TASK gives an O vacancy next to 2 substitutional N on 2 neighboring O sites, near the interface of amorphous HfO2 on amorphous In2O3 (a-In2O3 side of interface 1, d = 0.6 Å) (remark: one site in one model; a metastable level in HSE06; the glass itself may hold the carrier; includes a wider rearrangement of the stack; an unsure charge correction; the same calculation in HSE06 missed its lab check) an ε(+6/+5) − E_VBM, a-In2O3 of 1.11 eV.